- Sc3Sb2Se (space group Immm, No. 71): HSEsol (remark: without LO-TO splitting) highest Γ-point phonon frequency 257 cm^-1
- NaCuS (space group P-6m2, No. 187): GGA-PBEsol (remark: without LO-TO splitting) highest Γ-point phonon frequency 283 cm^-1